Calculated properties

When Sr2CdPBi (P4/mmm) is calculated with PET-MAD-S 1.6 (machine-learned potential), the stiffness matrix element C44 is 14.56 GPa, the Poisson's ratio νH in the Hill approximation is 0.253, the polycrystalline longitudinal sound velocity is 3.502 km/s, the polycrystalline transverse sound velocity is 2.013 km/s and the Debye temperature from elastic constants is 206.8 K.
We ran CHGNet 0.3.0 (machine-learned potential) on MgV2TaO6 (R3) and found that its stiffness matrix element C44 is 32.42 GPa, its Poisson's ratio νH in the Hill approximation is 0.360, its polycrystalline longitudinal sound velocity is 5.126 km/s, its polycrystalline transverse sound velocity is 2.396 km/s and its Debye temperature from elastic constants is 357.5 K.
When Ti4TaC5 (I4/m) (on the lattice of Zr4TaC5) is calculated with PET-OMAD-S (machine-learned potential), the stiffness matrix element C44 is 121.8 GPa, the Poisson's ratio νH in the Hill approximation is 0.169, the polycrystalline longitudinal sound velocity is 6.581 km/s, the polycrystalline transverse sound velocity is 4.152 km/s and the Debye temperature from elastic constants is 589.5 K.
We ran PET-OMat-S (machine-learned potential) on Sc4TiMnCo6 (P-3m1) and found that its stiffness matrix element C44 is 29.03 GPa, its Poisson's ratio νH in the Hill approximation is 0.338, its polycrystalline longitudinal sound velocity is 5.487 km/s, its polycrystalline transverse sound velocity is 2.714 km/s and its Debye temperature from elastic constants is 375.2 K.
When Cs2AgAuTe2 (P-6m2) is calculated with LDA+SOC, the stiffness matrix element C44 is 13.78 GPa, the Poisson's ratio νH in the Hill approximation is 0.307, the polycrystalline longitudinal sound velocity is 2.846 km/s, the polycrystalline transverse sound velocity is 1.502 km/s and the Debye temperature from elastic constants is 154.3 K.
We ran MACE-MPA-0 (machine-learned potential) on BaSiN2 (I-42d) and found that its stiffness matrix element C44 is 39.47 GPa, its Poisson's ratio νH in the Hill approximation is 0.334, its polycrystalline longitudinal sound velocity is 5.739 km/s, its polycrystalline transverse sound velocity is 2.866 km/s and its Debye temperature from elastic constants is 391.3 K.
When Ti2CoCu (I4/mmm) is calculated with PET-OMat-S (machine-learned potential), the stiffness matrix element C44 is 64.54 GPa, the Poisson's ratio νH in the Hill approximation is 0.345, the polycrystalline longitudinal sound velocity is 5.376 km/s, the polycrystalline transverse sound velocity is 2.613 km/s and the Debye temperature from elastic constants is 364.0 K.
When Ni3RhPt2 (P3m1) is calculated with MACE-MPA-0 (machine-learned potential), the stiffness matrix element C44 is 38.77 GPa, the Poisson's ratio νH in the Hill approximation is 0.363, the polycrystalline longitudinal sound velocity is 4.748 km/s, the polycrystalline transverse sound velocity is 2.200 km/s and the Debye temperature from elastic constants is 310.9 K.